Computed values

PBE+D3(BJ) predicts that LiBaGaF6 (P312) (remark: doubtful: it includes the strain energy of another functional's geometry) has an energy relative to the ordered P-31c structure of -0.019 meV per atom.